Computed values

According to G0W0@r²SCAN, with spin-orbit coupling where it matters, at 300 K, ordered CdGeAs0.5P1.5 (space group Pc) has a G0W0 hole density-of-states effective mass of 0.50 mₑ.

At the G0W0@r²SCAN, with spin-orbit coupling where it matters, at 300 K level, 4H-silicon carbide shows a G0W0 hole density-of-states effective mass of 2.00 mₑ.